Within GW (G0W0 from PBE), cubic KTO (-1.5% uniaxial deformation along [111]) is found to have a calculated VBM–CBM gap of 3.29 eV. Experiment gives unstrained KTaO3 (Pm-3m) a band gap of 3.4 eV.

Within GW (G0W0 from LDA), wurtzite silicon carbide (-2% uniaxial deformation along [1-100]) is found to have a calculated VBM–CBM gap of 3.02 eV. Experiment gives unstrained SiC (2H, P63mc) a band gap of 3.2 eV.